Simulation summary

When the reaction RuCp2* → Ru(Cp)* + (Cp)* on Ru(10-11) is calculated with harmonic transition-state theory on r2SCAN+rVV10//rev-vdW-DF2 (remark: the same calculation in rev-vdW-DF2 missed its lab check on barriers; the saddle is mainly another motion than the bond's breaking), the log10(k$_{f}$/s⁻¹) at 200 °C is -0.1, the log10(k$_{f}$/s⁻¹) at 300 °C is 2.1, the log10(k$_{f}$/s⁻¹) at 400 °C is 3.7, the log10 k$_{b}$ (s⁻¹ per site, unit coverages) at 300 °C is -26.4 and the log10 of the reactive uptake coefficient per gas-surface collision at T = 300 °C is -0.2.
We ran ωB97M-V/C-PCM//B3LYP-D4 on the aqueous cleavage of the Si-Si bond of SiH2(OH)-Si(SiH3)(GeH3)2 (a cluster model of SiGe) by F⁻ (3 further explicit waters, etchant at 1 mol/L, associative path) (remark: this method missed its lab check) and found that its Δ‡G at 25 °C (greatest increase from the reactants or any preceding local minimum) is 38.7 kJ/mol and its log10 of the pseudo-first-order Eyring rate constant per bond in s⁻¹ at 25 °C and 1 mol/L etchant is 6.0.
When gaseous Sn(O2CH)2⁺ (doublet, cation of: bis(formato)tin) is calculated with ωB97X-D3(BJ), the Hirshfeld charge of the tin atom is 0.96 e, the Hirshfeld charge on each formato ligand is 0.02 e, the integrated spin density on the Sn atom (Hirshfeld partitioning) is 0.61 and the Hirshfeld spin population on each formato ligand is 0.19.
We ran HSE06 hybrid DFT on Ni on Hf's site in monoclinic HfO2 (P21/c) (in its lowest form at each charge) (remark: the spin is unsure; the supercell may bias an open shell's anisotropy; not checked against measurements) and found that its ΔE$_{f}$ (q = 0) at a hydrostatic volume change ΔV/V$_{0}$ = -1.5% is -26 meV, its ΔE$_{f}$ (q = 0) at a hydrostatic volume change ΔV/V$_{0}$ = +1.5% is 32 meV, its ΔE$_{form}$ (-2% biaxial strain, (001) plane, q = 0) is -257 meV, its ΔE$_{form}$ (+2% biaxial strain, (001) plane, q = 0) is 141 meV, its change in defect formation energy at -1% strain under uniaxial stress along [100], charge state 0 is 2 meV and its change in defect formation energy at +1% strain under uniaxial stress along [100], charge state 0 is -2 meV.
We ran HSE06 hybrid DFT on $\mathrm{N_{O}}$–$\mathrm{Si_{Hf}}$ in ordered Hf$_{0.5}$Zr$_{0.5}$O$_{2}$ (Pc) (atomically ordered alloy, global-minimum geometry for each charge state q) (remark: the supercell may bias an open shell's anisotropy; not checked against measurements) and found that its formation enthalpy change ΔH$_{f}$ of the defect (q = +2, E$_{F}$ = E$_{VBM}$) at +1.5% hydrostatic volumetric strain is -74 meV, its ΔE$_{form}$ (-2% biaxial strain, (001) plane, q = +2, E$_{F}$ at VBM) is 83 meV, its ΔE$_{form}$ (+2% biaxial strain, (001) plane, q = +2, E$_{F}$ at VBM) is -262 meV and its strain-induced shift in formation energy for charge state q = +2 with E$_{F}$ at the valence band maximum, uniaxial stress along [100], ε = +1% is -114 meV.
When a C atom (in CH3; bonded to 3 H, and to Al of the surface) of reacted AlMe2(OiPr) (split into C4H10AlO (on Al and O) and CH3 (on Al)) on bare, unpassivated (0001) surface of the α polymorph of Al$_{2}$O$_{3}$ (at a coverage of 0.73/nm²) is calculated with r2SCAN on r2SCAN+rVV10 geometries (remark: other products may be lower), the ground-state QTAIM charge of C is -0.73 e, the Bader charge of C with the core hole (hole charge included) is -1.33 e and the adsorbate Bader electron gain in the core-hole state (overstates charge transfer) is 0.17.
We ran rev-vdW-DF2 on HI* → H* + I* on W(110) (remark: not checked against measurements) and found that its reaction energy with each species adsorbed separately is -2.40 eV.
When the gas-phase dissociative electron attachment e⁻ + ZrCl2(OEt) → ZrCl2 + OEt⁻ is calculated with PBE0-D3(BJ)//ωB97X-D3(BJ) (remark: not checked against measurements), the 0 K thermochemical threshold energy is 3.62 eV.
When O-vacancy defect near the interface of an amorphous HfO$_{2}$ film on amorphous In$_{2}$O$_{3}$ (0.0 Å into the amorphous HfO2 from interface 1, total charge +2, reaction: H in the O vacancy + H on a nearby anion → the vacancy + H2) is calculated with HSE06 hybrid DFT (remark: one path at one site in one model; the start differs between HSE06 and r2SCAN; not checked against measurements), the activation energy of the forward reaction is 1.15 eV and the energy difference between final and initial states, E$_{f}$ − E$_{i}$ is 0.97 eV.
We ran optB88-vdW//rev-vdW-DF2 on the RhSi(011) surface process H$_{2}$O* + Cl* → HCl* + OH* (terminating layer Si, MnP-type crystal, axis order b < a < c) (remark: not checked against measurements) and found that its reaction energy with each species adsorbed separately is 0.40 eV.
When the gas-phase dissociative ionization e⁻ + ZrCpBr3 → ZrCpBr2 + Br⁺ + 2 e⁻ is calculated with PBE0-D3(BJ)//ωB97X-D3(BJ) (remark: not checked against measurements), the 0 K thermochemical threshold energy is 15.77 eV.
We ran r2SCAN on r2SCAN+rVV10 geometries on a freestanding (10-10)-oriented film of wurtzite ZnO (P63mc, 6 cation layers thick) ((2×1) surface cell, 2 × (O → NH) substitution per face per 34 Å²) (remark: not checked against measurements; unsure, as the film's gap is nearly or fully closed in r2SCAN+rVV10) and found that its surface energy (mean of both faces, relative to the crystal and free NH3 and H2O at 0 K) is 1.6 J/m², its energy relative to the bulk wurtzite (P63mc) phase and free NH3 and H2O at 0 K is 280.9 meV per cation and its E$_{sub}$ per O replaced by NH (referenced to the clean slab, NH$_{3}$ consumed, H$_{2}$O formed, negative if favored) is 0.514 eV.